Calculated properties

We ran PBE on AgCo in R-3m and found that its E_form is 0.45 eV/atom.

We ran rSCAN on Sn2Au5Ag in Pm (remark: doubtful: it includes the strain energy of another functional's geometry) and found that its E_form is -0.01 eV/atom.

When HfMg2SiO6 in R3 is calculated with RPBE (remark: doubtful: it includes the strain energy of another functional's geometry), the E_form is -2.64 eV/atom.

When AlGaMn4B4 in C2/m is calculated with SevenNet-0 (machine-learned potential), the E_form is -0.45 eV/atom.

When Ga3As2Sb in Cm is calculated with r2SCAN (remark: doubtful: it includes the strain energy of another functional's geometry), the E_form is -0.35 eV/atom.

When BiCaSr in I4/mmm is calculated with PBE, the E_form is -0.68 eV/atom.

When Al10Ni3PtRh in Pm is calculated with PBE (remark: doubtful: it includes the strain energy of another functional's geometry), the E_form is -0.50 eV/atom.

We ran LDA on MgZnF4 in Cmmm and found that its E_form is -3.13 eV/atom.

When As4SeS in P3m1 is calculated with r2SCAN+rVV10 (remark: doubtful: it includes the strain energy of another functional's geometry), the E_form is -0.02 eV/atom.

We ran LDA on WCs2I6 in Fm-3m and found that its E_form is -1.08 eV/atom.

When Zn6CaO7 in Imm2 is calculated with MACE-MPA-0 (machine-learned potential), the E_form is -1.75 eV/atom.

We ran SCAN on CeMg2Si2-type Pd2BaAs2 (remark: doubtful: it includes the strain energy of another functional's geometry) and found that its E_form is -0.87 eV/atom.